Computed values

## Cs2US4 (I4/mmm)
r²SCAN+rVV10 results
energy separation between the two highest valence bands: 0.00 eV